Calculated properties

Nb3W2Mo (11-20) (space group P3m1), 6.8 Å thick film; PBE; density of states within about 0.2 eV of the Fermi level: 1.059 states/eV per atom
InGaSc2O6 (space group Cm); PBE; volume: 13 Å³ per atom